DFT results

We ran PBE0-D3(BJ)//ωB97X-D3(BJ) on the gas-phase ion-pair formation e⁻ + IrCp(CNMe) → IrCp⁺ + CNMe⁻ (as loosely held pieces) + e⁻ (CNMe: methyl isocyanide) (remark: not checked against measurements; a ground state's spin is unsure) and found that its thermodynamic threshold (T = 0 K) is 9.86 eV.

We ran ωB97M-V//ωB97X-D3(BJ) on the gas-phase dissociative ionization e⁻ + GaMe2I → GaMeI + CH3⁺ + 2 e⁻ (remark: not checked against measurements) and found that its thermodynamic threshold (T = 0 K) is 12.87 eV.

When the gas-phase dissociative ionization e⁻ + WCp2H → WCp2 + H⁺ + 2 e⁻ is calculated with PBE0-D3(BJ)//ωB97X-D3(BJ) (remark: not checked against measurements), the thermodynamic threshold (T = 0 K) is 16.59 eV.

When the gas-phase dissociative ionization e⁻ + HfMeF → HfMe⁺ + F + 2 e⁻ is calculated with r2SCAN-D4//ωB97X-D3(BJ) (remark: not checked against measurements; the spin-orbit correction may lower a closed shell slightly too much), the thermodynamic threshold (T = 0 K) is 13.25 eV.

We ran ωB97M-V//ωB97X-D3(BJ) on the EI fragmentation In(OH)2 + e⁻ → [OH]⁺ + In(OH) + 2e⁻ (gas phase) (remark: not checked against measurements) and found that its thermodynamic threshold (T = 0 K) is 14.69 eV.

We ran PBE0-D3(BJ)//ωB97X-D3(BJ) on dissociative electron attachment to gas-phase LaOF yielding LaO⁻ + F (remark: not checked against measurements) and found that its thermodynamic threshold (T = 0 K) is 5.11 eV.

We ran ωB97M-V//ωB97X-D3(BJ) on the neutral H loss channel in DEA to gaseous CH2FCHF2 leaving CH2FCF2⁻ as a loosely bound complex (parent molecule: 1,1,2-trifluoroethane) (remark: not checked against measurements) and found that its thermodynamic threshold (T = 0 K) is 2.08 eV.

We ran CCSD(T)//ωB97X-D3(BJ) on the gas-phase dissociative ionization e⁻ + GeH2(NMe3) → GeH(NMe3) + H⁺ + 2 e⁻ (remark: not checked against measurements) and found that its thermodynamic threshold (T = 0 K) is 16.65 eV.

When the gas-phase ion-pair formation e⁻ + EtSH → C2H5⁺ + SH⁻ + e⁻ (parent molecule: ethanethiol) is calculated with B2GP-PLYP-D3(BJ)//ωB97X-D3(BJ) (remark: not checked against measurements), the thermodynamic threshold (T = 0 K) is 8.93 eV.

We ran B2GP-PLYP-D3(BJ)//ωB97X-D3(BJ) on the gas-phase ion-pair formation e⁻ + tBu → Me2C=CH2⁺ + H⁻ + e⁻ (parent molecule: tert-butyl radical) (remark: not checked against measurements) and found that its thermodynamic threshold (T = 0 K) is 9.96 eV.

When dissociative ionization of gaseous B(CF3)Cl2 into B(CF3)Cl + Cl⁺ + 2 e⁻ by electron impact is calculated with CCSD(T)//ωB97X-D3(BJ) (remark: not checked against measurements), the thermodynamic threshold (T = 0 K) is 18.11 eV.

When the gas-phase dissociative electron attachment e⁻ + NbI5 → NbI4 + I⁻ is calculated with r2SCAN-D4//ωB97X-D3(BJ) (remark: not checked against measurements), the thermodynamic threshold (T = 0 K) is -1.55 eV.

We ran ωB97M-V//ωB97X-D3(BJ) on the gas-phase dissociative electron attachment e⁻ + GeHEt → GeEt⁻ + H (remark: not checked against measurements) and found that its thermodynamic threshold (T = 0 K) is 2.14 eV.

We ran ωB97M-V//ωB97X-D3(BJ) on dissociative electron attachment to gas-phase SiH3(NiPr2) yielding SiH2(NiPr2)⁻ + H (remark: not checked against measurements) and found that its thermodynamic threshold (T = 0 K) is 2.63 eV.

When the dissociative attachment process e + ZnHI → H⁻ + ZnI in the gas phase is calculated with PBE0-D3(BJ)//ωB97X-D3(BJ) (remark: not checked against measurements), the thermodynamic threshold (T = 0 K) is 2.51 eV.

When the gas-phase dissociative ionization e⁻ + Mo(O)HCl → MoHCl⁺ (rearranged) + O + 2 e⁻ is calculated with B2GP-PLYP-D3(BJ)//ωB97X-D3(BJ) (remark: not checked against measurements), the thermodynamic threshold (T = 0 K) is 14.96 eV.

When dissociative ionization of gaseous Mg(CF3)Cl into Mg(CF3) + Cl⁺ + 2 e⁻ by electron impact is calculated with PBE0-D3(BJ)//ωB97X-D3(BJ) (remark: not checked against measurements), the thermodynamic threshold (T = 0 K) is 17.58 eV.

We ran B2GP-PLYP-D3(BJ)//ωB97X-D3(BJ) on gas-phase dissociative attachment (e + GeF4(NH3) → NH3 + GeF4⁻) (remark: not checked against measurements) and found that its thermodynamic threshold (T = 0 K) is -0.67 eV.

We ran PBE0-D3(BJ)//ωB97X-D3(BJ) on the gas-phase dissociative ionization e⁻ + InF3(SMe2) → InF2(SMe2) + F⁺ + 2 e⁻ (remark: not checked against measurements) and found that its thermodynamic threshold (T = 0 K) is 21.98 eV.

We ran ωB97M-V//ωB97X-D3(BJ) on dissociative ionization of gaseous MoSF4 into MoSF3 + F⁺ + 2 e⁻ by electron impact (remark: not checked against measurements) and found that its thermodynamic threshold (T = 0 K) is 21.72 eV.

When the gas-phase dissociative ionization e⁻ + SiH2(SMe2) → SiH2 + Me2S⁺ + 2 e⁻ is calculated with B2GP-PLYP-D3(BJ)//ωB97X-D3(BJ) (remark: not checked against measurements), the thermodynamic threshold (T = 0 K) is 9.67 eV.

We ran ωB97M-V//ωB97X-D3(BJ) on the gas-phase dissociative electron attachment e⁻ + SiPh → Si⁻ + Ph (remark: not checked against measurements) and found that its thermodynamic threshold (T = 0 K) is 2.30 eV.

When the gas-phase dissociative electron attachment e⁻ + TeMe(CF3) → Te(CF3)⁻ + CH3 is calculated with r2SCAN-D4//ωB97X-D3(BJ) (remark: not checked against measurements), the thermodynamic threshold (T = 0 K) is -0.39 eV.

We ran ωB97M-V//ωB97X-D3(BJ) on dissociative electron attachment to gas-phase CoOCl2 yielding CoOCl⁻ + Cl (remark: not checked against measurements; unsure, as CCSD(T) disagrees) and found that its thermodynamic threshold (T = 0 K) is -1.35 eV.